Simulation summary

interstitial H near the interface of amorphous HfO2 on amorphous SiO2, 0.8 Å into the amorphous HfO2 from interface 1, bonded to 1 O at charge +1, bonded to 2 Hf at charge -1
functional: HISS
remark: one site in one model; a metastable level in HSE06; the H stays a proton, with its electrons on the stack's own atoms; the same calculation in HSE06 missed its lab check
(+1/0) charge transition level above the a-HfO2 VBM: 5.50 eV
(0/-1) charge transition level above the a-HfO2 VBM: 3.01 eV